First-principles data

Q: What does harmonic transition-state theory on r²SCAN+rVV10//rev-vdW-DF2 give for the reaction TaCp(CO)2* → Ta(CO)2* + (Cp)* on Al-terminated Al3Ta(110) (remark: the same calculation in rev-vdW-DF2 missed its lab check on barriers; a much lower path may exist; DFT didn't follow the whole path)?
A: The log10(kf/s⁻¹) at 200 °C is -8.0, the log10(kf/s⁻¹) at 300 °C is -4.0, the log10(kf/s⁻¹) at 400 °C is -1.2 and the log10 of the reverse rate constant in s⁻¹ at 300 °C, per site at unit coverages is 6.4.